{"formula": "antiferrodistortive SrTiO3", "case": "point defect Mo_Sr, 1 out of 8", "xc": "PBEsol+DMFT", "largest paramagnetic-state d-shell local moment at long times [Bohr magnetons]": 2.756, "largest equal-time local magnetic moment of any d shell [Bohr magnetons]": 2.925}
{"formula": "K2VBr6(001) slab", "sg": "C2/m", "case": "17.8 Å slab", "xc": "PET-OMat-S (machine-learned potential)", "surface formation energy [J m⁻²]": 0.04}
{"formula": "Ba3In2Bi4", "sg": "C2/m", "xc": "TM", "electronic density of states near the Fermi level (within about 0.4 eV) [states/eV per atom]": 0.272}
{"formula": "NbMo3Se4Te4", "sg": "P3m1", "case": "point defect Fe_Mo (next to 6 Te), 8.33% Fe doping", "xc": "optPBE-vdW", "electronic density of states near the Fermi level (within about 0.4 eV) [states/eV per atom]": 0.352, "spin polarization near the Fermi level [%]": 15.00, "largest atomic spin magnetic moment [Bohr magnetons]": 1.784}
{"formula": "Rb2TlBr3", "sg": "Immm", "xc": "HSE06", "formation energy per atom [eV atom⁻¹]": -1.62}
{"formula": "Hf2Ni3CuAl2", "sg": "P3m1", "case": "neutral point defect V_Al (next to 6 Ni), pure-element reservoirs, 32-atom supercell", "xc": "WC", "remark": "doubtful: it includes the strain energy of another functional's geometry", "defect formation enthalpy ΔHf [eV]": 3.62}
{"formula": "Cu8In(100) slab", "sg": "I4/mmm", "case": "15.5 Å slab", "xc": "HSE06", "calculated bandgap [eV]": 0.00}
{"formula": "BaLaCuS2Se", "sg": "Cmcm", "case": "point defect P_Se, 1 out of 6", "xc": "MS1", "total spin moment per cell [Bohr magnetons]": 1, "largest atomic spin magnetic moment [Bohr magnetons]": 0.170}